| Formula | Space group | Theory | Remark | Result | lab value |
|---|---|---|---|---|---|
| K2NaAlAsP | Ima2 | PET-OMat-S (machine-learned potential) | - | isotropic shear modulus μ (Hill approximation) 15.13 GPa; Hill Young's modulus EH 36.90 GPa; highest phonon frequency at q = 0 for the cell used in the calculation 363.7 cm-1; enthalpy of mixing ΔH_mix from the Ibam end members K₂NaAlAs₂ and K₂NaAlP₂ 0.717 meV atom⁻¹; Poisson's ratio (Voigt–Reuss–Hill average) 0.219; longitudinal wave speed cL in a polycrystal 4.185 km s⁻¹ | - |
| Cd₃ZnSeSTe₂ | Cm, #8 | PET-MAD-S 1.6 (machine-learned potential) | - | isotropic shear modulus μ (Hill approximation) 16.87 GPa; Hill Young's modulus EH 45.17 GPa; highest phonon frequency at q = 0 for the cell used in the calculation 253.9 cm-1; enthalpy of mixing ΔH_mix from the Cmm2 end members Cd₃ZnSe₂Te₂ and Cd₃ZnS₂Te₂ 1.160 meV atom⁻¹; Poisson's ratio (Voigt–Reuss–Hill average) 0.339; longitudinal wave speed cL in a polycrystal 3.563 km s⁻¹ | - |
| Lu3ScAu4Sn4 | P-43m | PBE | - | isotropic shear modulus μ (Hill approximation) 41.81 GPa; Hill Young's modulus EH 107.9 GPa; highest phonon frequency at q = 0 for the cell used in the calculation 200.7 cm-1; enthalpy of mixing ΔH_mix from the F4̄3m end members ScAuSn and LuAuSn 2.014 meV atom⁻¹; Poisson's ratio (Voigt–Reuss–Hill average) 0.290; longitudinal wave speed cL in a polycrystal 3.673 km s⁻¹ | - |
| MgCdZnO3 | Cm | SevenNet-0 (machine-learned potential) | - | isotropic shear modulus μ (Hill approximation) 32.49 GPa; Hill Young's modulus EH 88.85 GPa; Poisson's ratio (Voigt–Reuss–Hill average) 0.367; longitudinal wave speed cL in a polycrystal 5.547 km s⁻¹; polycrystalline transverse sound velocity 2.540 km s⁻¹; θD from elastic constants 355.8 K | - |
| trigonal lithium niobate | - | PBEsol | - | isotropic shear modulus μ (Hill approximation) 65.15 GPa; Hill Young's modulus EH 164.2 GPa; elastic modulus C11 198.9 GPa; elastic modulus C12 60.66 GPa; elastic modulus C13 69.14 GPa; elastic modulus C33 233.6 GPa | shear modulus = 68 GPa, Young's modulus = 170 GPa, C11 = 203 GPa (single crystal), C12 = 53 GPa (single crystal), C13 = 75 GPa (single crystal), C33 = 245 GPa (single crystal, constant field) |
| Cd₃Hg₃SeS₂Te₃ | Cm, #8 | PBEsol | doubtful | isotropic shear modulus μ (Hill approximation) 12.81 GPa; Hill Young's modulus EH 35.21 GPa; Poisson's ratio (Voigt–Reuss–Hill average) 0.375; longitudinal wave speed cL in a polycrystal 3.083 km s⁻¹; polycrystalline transverse sound velocity 1.380 km s⁻¹; θD from elastic constants 148.9 K | - |
| W₃MoSi₈ | Immm, #71 | PET-MAD-S 1.6 (machine-learned potential) | - | isotropic shear modulus μ (Hill approximation) 175.2 GPa; Hill Young's modulus EH 406.9 GPa; Poisson's ratio (Voigt–Reuss–Hill average) 0.162; longitudinal wave speed cL in a polycrystal 6.918 km s⁻¹; polycrystalline transverse sound velocity 4.395 km s⁻¹; θD from elastic constants 607.1 K | - |
| Hf₅Zr₃C₂N₆ | Pm, #6 | PET-OMAD-S (machine-learned potential) | - | isotropic shear modulus μ (Hill approximation) 151.7 GPa; Hill Young's modulus EH 377.6 GPa; highest phonon frequency at q = 0 for the cell used in the calculation 640.2 cm-1; enthalpy of mixing ΔH_mix from the R3̄m end members Hf₄CN₃ and Zr₄CN₃ 0.887 meV atom⁻¹; Poisson's ratio (Voigt–Reuss–Hill average) 0.244; longitudinal wave speed cL in a polycrystal 6.311 km s⁻¹ | - |
| PbGe4C5 | R3m | PET-OMat-S (machine-learned potential) | - | isotropic shear modulus μ (Hill approximation) 115.2 GPa; Hill Young's modulus EH 270.8 GPa; elastic modulus C11 303.9 GPa; elastic modulus C12 59.47 GPa; elastic modulus C13 44.15 GPa; elastic modulus C33 349.0 GPa | - |
| CdZnTe2 | Cm | PBEsol | - | isotropic shear modulus μ (Hill approximation) 18.30 GPa; Hill Young's modulus EH 48.41 GPa; Poisson's ratio (Voigt–Reuss–Hill average) 0.322; longitudinal wave speed cL in a polycrystal 3.463 km s⁻¹; polycrystalline transverse sound velocity 1.773 km s⁻¹; θD from elastic constants 188.5 K | - |
| Na2TeO3 | P-3 | PBEsol | doubtful | isotropic shear modulus μ (Hill approximation) 17.82 GPa; Hill Young's modulus EH 46.15 GPa; Poisson's ratio (Voigt–Reuss–Hill average) 0.295; longitudinal wave speed cL in a polycrystal 3.877 km s⁻¹; polycrystalline transverse sound velocity 2.090 km s⁻¹; θD from elastic constants 281.4 K | - |
| zinc-blende SiSn | - | LDA | - | isotropic shear modulus μ (Hill approximation) 39.86 GPa; Hill Young's modulus EH 98.99 GPa; elastic modulus C11 101.8 GPa; elastic modulus C12 44.93 GPa; elastic modulus C44 49.96 GPa; Poisson's ratio (Voigt–Reuss–Hill average) 0.242 | - |